Simulation summary

According to r²SCAN, a Ga atom (bonded to 4 O; 2.88 Å from the defect) at an O vacancy holding one H (charge -1; as H on metal; the missing O was bonded to 1 In and 2 Ga; nearest metals In at 1.5 Å, Ga at 1.7 Å, Ga at 2.7 Å, Ga at 3.5 Å and In at 3.7 Å) in non-crystalline In-Ga oxide of metal composition In:Ga = 1:1 (remark: such values missed their lab check; a learned potential made the glass; metals trap two of the electrons, and in HSE06 such forms are almost never as stable as charge +1) has a quadrupole coupling C_Q of ⁷¹Ga of 31.3 MHz and a field-gradient asymmetry η of 0.26.
According to rev-vdW-DF2//r²SCAN+rVV10, the etch reaction Cu(s) + Hhfac(g) + PMe3(g) → Cu(hfac)(PMe3)(g) + 0.5 H2(g) of bulk Cu (Fm-3m) (remark: only r2SCAN+rVV10 has a lab check's verdict) has an overall reaction energy per atom removed of -0.07 eV.
At the r²SCAN+rVV10//rev-vdW-DF2 level, the reaction Ru(EtCp)(dmpd)* → Ru(EtCp)* + dmpd* on Ru(0001) precovered with 10.1 H per nm² (1.59 nm² cell, dmpd: 2,4-dimethylpentadienyl) (remark: the same calculation in rev-vdW-DF2 missed its lab check on clean surfaces' barriers; the search may have missed a lower arrangement of the layer; only an estimate, as no saddle converged; the clean surface's value is doubtful; further bonds break past the saddle) shows an energy of the transition state less that on the clean surface, both relative to the gas of 0.08 eV.
At the rev-vdW-DF2//r²SCAN+rVV10 level, the etch step *MoCl2 + *Cl → MoCl3(g) (the Mo is an adatom, and takes Cl from the terrace) on Mo(110) with its terrace covered by 5.4 Cl per nm² (cell area 1.12 nm²) (remark: not checked against measurements; the open-shell product is less sure) shows an overall barrier (largest rise from any state to a later one, desorption included) of 5.25 eV.
At the r²SCAN level, nitrogen substituting for oxygen in amorphous In2O3 (in the 0 charge state, where nitrogen bonds to indium atoms at 2.07, 2.14 and 2.18 Å) (remark: a learned potential made the glass) shows a Bader charge of that N of -1.05 e.
According to transition-state theory on rev-vdW-DF2//r²SCAN+rVV10, the reaction [C4H7O2]* + MoO2Cl2 → Cl* + [C4H7O2]MoO2Cl* at a full inhibitor layer of butanoic acid (bound by nPrCOOH + OH* → C4H7O2* + H2O; 4.5 per nm²) on amorphous Al2O3 with 7.2 OH/nm² (cell footprint 1.11 nm², gas pressure set to 10 Pa) (remark: not checked against measurements; an unconfirmed saddle; one patch of a glass that a learned potential made; the slab has a lower form; with estimated vibrations) has a log10 of the rate constant of the reaction from the adsorbed state in s⁻¹ (400 °C) of 1.9.
According to r²SCAN+rVV10, an isolated Pt atom on suspended defect-free single-layer 2H-MoS2, strained 4% biaxially in tension (where the adatom comes to rest) has a Bader charge of Pt of 0.09 e, a Hirshfeld moment of Pt of 0.00 μB, a net spin moment of 0 μB, a shortest Pt-S distance of 2.30 Å and a shortest Pt-Mo distance of 2.65 Å.
According to CCSD(T)//ωB97X-D3(BJ), the gas-phase dissociative ionization e⁻ + AlMe(SiMe3) → AlMe⁺ + SiMe3 + 2 e⁻ (remark: not checked against measurements) has a thermochemical threshold energy at 0 K of 9.23 eV.